{"compound": "GeS", "space_group": "P21/m", "method": "r2SCAN+rVV10", "Ge a-axis RMS displacement at 298 K [Å]": 0.099, "S a-axis RMS displacement at 298 K [Å]": 0.117, "root-mean-square displacement of sulfur along the c axis at 298 K [Å]": 0.106}
{"compound": "CaHfSi2O7", "space_group": "C2", "method": "r2SCAN", "Ca a-axis RMS displacement at 298 K [Å]": 0.102, "square root of the b-axis mean-square displacement of Ca at 298 K [Å]": 0.071, "root-mean-square displacement of calcium along the c axis at 298 K [Å]": 0.138, "Hf a-axis RMS displacement at 298 K [Å]": 0.059, "square root of the b-axis mean-square displacement of Hf at 298 K [Å]": 0.057, "root-mean-square displacement of hafnium along the c axis at 298 K [Å]": 0.059}